DFT results

r²SCAN+rVV10 run on acetic acid adsorbed on GaN(0001), with three F for every four top Ga atoms, undissociated, 0.95 molecules/nm² (remark: the slab has an unscreened polarization field; a bond of the surface opens) finished: surface deformation energy = 1.56 eV, deformation energy of the adsorbate = 0.71 eV, interaction energy of adsorbate and substrate frozen in their adsorbed geometries = -4.56 eV, nonlocal dispersion component of E_ads = -0.29 eV